Calculated properties

InCuO$_{3}$ (space group No. 160) by r2SCAN -> interband ε2 (0.5 eV) 5.7, interband ε2 (0.75 eV) 3.8, interband ε2 (1 eV) 3.0, interband ε2 (1.25 eV) 9.6, interband ε2 (1.5 eV) 10, interband ε2 (2 eV) 4.2